Calculated properties

An O atom (neighbours Ga at 1.82 Å (which has 4 O), Ga at 1.86 Å (3 O), Zn at 1.99 Å (4 O); 2.97 Å from the defect) at an O vacancy holding one H (charge 0; as H on metal; the missing O was bonded to 1 In, 2 Ga and 1 Zn; nearest metals Ga at 1.7 Å, Ga at 1.9 Å, Zn at 1.9 Å, In at 2.6 Å and Ga at 3.2 Å) in amorphous phase of In-Ga-Zn-O with 1:3:6 cation stoichiometry was studied in LAK on r²SCAN geometries (remark: not checked against measurements; a learned potential made the glass; this form is never the stable one in HSE06), where its Fermi contact coupling A$_{iso}$ of ¹⁷O equals -49.5 MHz, its ¹⁷O hyperfine principal value (smallest in magnitude) equals -35.3 MHz, its ¹⁷O HFC tensor principal value of intermediate magnitude equals -35.4 MHz and its ¹⁷O hyperfine principal value (largest in magnitude) equals -77.8 MHz.
Within r2SCAN, an O atom (neighbours Ga at 1.80 Å (which has 3 O), Ga at 1.83 Å (4 O), Zn at 2.00 Å (4 O); 2.49 Å from the defect) at an O vacancy (charge +1; the missing O was bonded to 3 Ga; nearest metals Ga at 1.8 Å, Ga at 2.0 Å, Ga at 2.4 Å, Ga at 2.8 Å and Zn at 3.4 Å) in a-InGaZnO$_{4}$ model prepared by cooling at 3 K/ps (remark: not checked against measurements; a learned potential made the glass; this form is never the stable one in HSE06) is found to have a Fermi contact coupling A$_{iso}$ of ¹⁷O of -36.3 MHz, a ¹⁷O hyperfine principal value (smallest in magnitude) of -22.7 MHz, a ¹⁷O HFC tensor principal value of intermediate magnitude of -23.4 MHz and a ¹⁷O hyperfine principal value (largest in magnitude) of -62.9 MHz.